Calculations on indium antimonide with PET-OMat-S (machine-learned potential) yield a H_V (empirical estimate) of 2.474 GPa, a v_L (polycrystal) of 3.320 km s⁻¹, a transverse acoustic velocity v_T in polycrystalline form of 1.745 km s⁻¹ and a Debye temperature from elastic constants of 175.1 K. When it is measured, the Knoop hardness is 2.2 GPa, the longitudinal speed of sound is 3.7 km/s, the transverse speed of sound is 1.91 km/s (293 K) and the Debye temperature is 208 K (from elastic constants). With WC, we obtain for cubic InB3P4 (space group P-43m) (remark: doubtful) a H_V (empirical estimate) of 11.63 GPa, a v_L (polycrystal) of 7.709 km s⁻¹, a transverse acoustic velocity v_T in polycrystalline form of 4.476 km s⁻¹ and a Debye temperature from elastic constants of 604.5 K. Calculations on germanium with PBE yield a H_V (empirical estimate) of 6.764 GPa, a v_L (polycrystal) of 4.859 km s⁻¹, a transverse acoustic velocity v_T in polycrystalline form of 2.979 km s⁻¹ and a Debye temperature from elastic constants of 339.9 K. Experimentally, it has a microindentation hardness of 7.644 GPa, a longitudinal speed of sound of 5.41 km/s, a transverse speed of sound of 3.207 km/s (cubic, 0 K) and a Debye temperature of 374 K. Calculations on cubic In4PN3 (space group P-43m) with GFN1-xTB (tight binding) yield a H_V (empirical estimate) of 3.628 GPa, a v_L (polycrystal) of 4.312 km s⁻¹, a transverse acoustic velocity v_T in polycrystalline form of 2.067 km s⁻¹ and a Debye temperature from elastic constants of 256.4 K. Calculations on silicon with SevenNet-0 (machine-learned potential) yield a H_V (empirical estimate) of 7.718 GPa, a v_L (polycrystal) of 8.522 km s⁻¹, a transverse acoustic velocity v_T in polycrystalline form of 4.727 km s⁻¹ and a Debye temperature from elastic constants of 573.8 K. Experimentally, Si (Fd-3m) has a Knoop hardness of 1150 kgf/mm², or 11.28 GPa (diamond, 300 K), a longitudinal speed of sound of 8430 m/s, or 8.43 km/s, a transverse speed of sound of 5.39 km/s (single crystal) and a Debye temperature of 625 K (approximate value).